Simulation summary

optB88-vdW//rev-vdW-DF2 run on Al(CH3CH(CH2)CH3)3 adsorbed on Al/Sc-terminated Al3Sc(111) precovered with 2.5 (Cp) per nm², 2.03 nm² cell (remark: the same calculation in rev-vdW-DF2 missed its lab check on clean surfaces) finished: ΔE_ads (negative for stable adsorption) = -1.49 eV
r2SCAN run on zinc-blende GaAs in F-43m, cubic, silicon–tellurium complex (Si(As)–Te(As)), charge 0, Cs symmetry, local vibrational mode: the 2nd highest of 3 finished: wave number within the harmonic approximation = 398 1/cm, harmonic vibrational frequency (64-site supercell, single k-point) = 403 1/cm, harmonic vibrational frequency with silicon-30 substituted for the defect's silicon-28 atom = 388 1/cm